Computed values

The reaction MoCl5 → MoCl4* + Cl* at a full inhibitor layer of butylphosphonic acid (bound by BuPO3H2 → PC4H10O3* + ½ H2; 5.2 per nm²), less one molecule per cell, on pristine cubic TaN(100), distorted (1.54 nm² periodic slab model) was studied in rev-vdW-DF2//r2SCAN+rVV10 (remark: not checked against measurements; its electronic state is in doubt; the ideal slab's distortion is peculiar to this cell; the reference layer relaxed to a lower form), where its reaction energy (from the separated reactants to the adsorbed products) equals -1.79 eV.
The reaction O-H* + MoO2Cl2 → O-MoOCl2(OH)* on Si0.5Ge0.5(100), with OH on each dimer's Si and H on its Ge, on alternate sides of the row (1.22 nm² cell) was studied in rev-vdW-DF2//r2SCAN+rVV10 (remark: not checked against measurements; one random arrangement of the alloy), where its reaction energy (from the separated reactants to the adsorbed products) equals -0.84 eV.
The reaction HfCl4 → HfCl3* + Cl* at a full inhibitor layer of butyltrihydroxysilane (bound by Si(nBu)(OH)3 + OH* → SiC4H11O3* + H2O; 4.2 per nm²) on amorphous HfO2 with 6.7×10¹⁴ OH/cm² (1.19 nm² periodic slab model) was studied in rev-vdW-DF2//r2SCAN+rVV10 (remark: not checked against measurements; one patch of a glass that a learned potential made; the reference layer relaxed to a lower form), where its reaction energy (from the separated reactants to the adsorbed products) equals 0.27 eV.
Within rev-vdW-DF2//r2SCAN+rVV10, the reaction O-H* + Hf(NMe2)4 → O-Hf(NMe2)3* + HNMe2 (Hf(NMe2)4 = tetrakis(dimethylamido)hafnium) on hydroxylated rutile SnO2(110), with 4.7 terminal OH and 4.7 bridging OH per nm² (1.29 nm² periodic slab model) (remark: not checked against measurements; includes a surface proton's move; sensitive to the slab's thickness) is found to have a reaction energy (from the separated reactants to the adsorbed products) of -1.89 eV, a reaction energy (from the separated reactants to the separated products) of -1.63 eV and a desorption energy of the gaseous product of 0.25 eV.
The reaction F* + Hf(MeCp)2Me(OMe) → OMe* + Hf(MeCp)2MeF (Hf(MeCp)2Me(OMe) = methoxo(methyl)bis(methylcyclopentadienyl)hafnium) on a-SiO2 (F coverage: 4.1 nm⁻²) (1.45 nm² periodic slab model) was studied in ωB97M-V//r2SCAN+rVV10 (remark: not checked against measurements; one patch of a glass that a learned potential made; the slab has a lower form), where its reaction energy (from the separated reactants to the adsorbed products) equals -1.00 eV, its reaction energy (from the separated reactants to the separated products) equals -0.26 eV and its desorption energy of the gaseous product equals 0.74 eV.
Within optB88-vdW//r2SCAN+rVV10, the reaction O-H* + MoCl5 → O-MoCl4* + HCl at a full inhibitor layer of octylphosphonic acid (bound by OctPO3H2 → OctPO3H2*; 4.5 per nm²), less one molecule per cell, on amorphous Al2O3 with 7.2×10¹⁴ OH/cm² (1.11 nm² periodic slab model) (remark: not checked against measurements; a product has no bond to the surface, and might desorb; a surface atom is drawn up, over an unknown barrier; one patch of a glass that a learned potential made; the reference layer relaxed to a lower form; the slab has a lower form) is found to have a reaction energy (from the separated reactants to the separated products) of -0.83 eV.
Within ωB97M-V//r2SCAN+rVV10, the reaction N-H* + HfCp(NMe2)3 → N-Hf(C5H5)(NMe2)2* + HNMe2 (HfCp(NMe2)3 = (cyclopentadienyl)tris(dimethylamido)hafnium) on amorphous Si3N4 surface with 4.3 NH2 nm⁻² and 4.3 NH nm⁻² (1.16 nm² periodic slab model) (remark: not checked against measurements; its edge-sharing tetrahedra may be unusually reactive; one patch of a glass that a learned potential made; the slab has a lower form) is found to have a reaction energy (from the separated reactants to the adsorbed products) of -1.23 eV, a reaction energy (from the separated reactants to the separated products) of -1.00 eV and a desorption energy of the gaseous product of 0.23 eV.
The reaction Ge-H* + Si2H6 → Ge-SiH2(SiH3)* + H2 on Ge(100)-2×1:H, with a single H on every dimer atom (1.28 nm² periodic slab model) was studied in ωB97M-V//r2SCAN+rVV10 (remark: not checked against measurements; other bonds change too), where its reaction energy (from the separated reactants to the adsorbed products) equals -0.47 eV, its reaction energy (from the separated reactants to the separated products) equals -0.40 eV and its desorption energy of the gaseous product equals 0.07 eV.
The reaction [C4H9O3P]H* + Hf(NMe2)4 → [C4H9O3P]Hf(NMe2)3* + HNMe2 (Hf(NMe2)4 = tetrakis(dimethylamido)hafnium) at a full inhibitor layer of butylphosphonic acid (bound by BuPO3H2 → PC4H10O3* + H*; 2.8 per nm²) on native cobalt oxide, modelled as wurtzite CoO(0001) with 5.7 bridging OH/nm² (1.40 nm² periodic slab model) was studied in HSE06-D3(BJ)//r2SCAN+rVV10 (remark: not checked against measurements; a chelated product may be lower; a surface atom is drawn up, over an unknown barrier), where its reaction energy (from the separated reactants to the adsorbed products) equals -2.20 eV and its reaction energy (from the separated reactants to the separated products) equals -1.51 eV.
Within rev-vdW-DF2//r2SCAN+rVV10, the reaction [C3H7O]* + MoO2Cl2 → Cl* + [C3H7O]MoO2Cl at a full inhibitor layer of isopropanol (bound by iPrOH → C3H7O* + ½ H2; 5.0 per nm²) on pristine TiN(100) (1.78 nm² periodic slab model) (remark: not checked against measurements) is found to have a reaction energy (from the separated reactants to the separated products) of 0.09 eV.
The reaction C2H5S* → C2H5* + S* at a full inhibitor layer of diethyl sulfide (bound by Et2S → C2H5S* + C2H5*; 2.5 per nm²) on bare ruthenium(0001) (1.57 nm² periodic slab model) was studied in optB88-vdW//r2SCAN+rVV10 (remark: r2SCAN+rVV10 missed its lab check on layers' densities and losses; the products may lie far above their lowest places), where its reaction energy (to the adsorbed products) equals -0.33 eV.
Within RPBE//r2SCAN+rVV10, the reaction Mo(NtBu)2(NMe2)2 → Mo(NtBu)2(NMe2)* + NMe2* (Mo(NtBu)2(NMe2)2 = bis(tert-butylimido)bis(dimethylamido)molybdenum) on bare cobalt(0001) (1.47 nm² periodic slab model) (remark: not checked against measurements) is found to have a reaction energy (from the separated reactants to the adsorbed products) of 0.32 eV.
The reaction MoCl4* + H2 → MoHCl3* + HCl on disordered RuO2 layer on Ru(0001), with 3.8 OH per nm² (a model of ruthenium's native oxide), carrying the product of MoCl5 → MoCl4* + Cl* (1.57 nm² cell) was studied in optB88-vdW//r2SCAN+rVV10 (remark: not checked against measurements; its electronic state is in doubt; one patch of a glass that a learned potential made; the precursor's own reaction is doubtful), where its reaction energy (from the separated reactants to the adsorbed products) equals 0.81 eV, its reaction energy (from the separated reactants to the separated products) equals 1.60 eV and its desorption energy of the gaseous product equals 0.78 eV.
Within rev-vdW-DF2//r2SCAN+rVV10, the reaction Mn(EtCp)2 → C14H17Mn* + H* (by C-H scission; Mn(EtCp)2 = bis(ethylcyclopentadienyl)manganese) on bare copper(111) (0.88 nm² periodic slab model) (remark: not checked against measurements; the gas's spin state is unsure) is found to have a reaction energy (from the separated reactants to the adsorbed products) of -1.88 eV.
Within RPBE//r2SCAN+rVV10, the reaction RuCp2 → C10H9Ru* + H* (by C-H scission, on the surface's metal atoms; RuCp2 = bis(cyclopentadienyl)ruthenium) on W(110) surface covered by half a monolayer of oxygen on triply coordinated sites in a (2×1) pattern (1.13 nm² periodic slab model) (remark: not checked against measurements) is found to have a reaction energy (from the separated reactants to the adsorbed products) of 0.84 eV.
The reaction MoCl5 → MoCl5* (in which the surface's O-H bond parts) on GaN(0001) with 0.75 ML OH + 0.25 ML H2O on the surface Ga atoms (1.05 nm² periodic slab model) was studied in HSE06-D3(BJ)//r2SCAN+rVV10 (remark: not checked against measurements; the polar slab has an unscreened field; the slab has a lower form), where its reaction energy (from the separated reactants to the adsorbed products) equals -1.66 eV.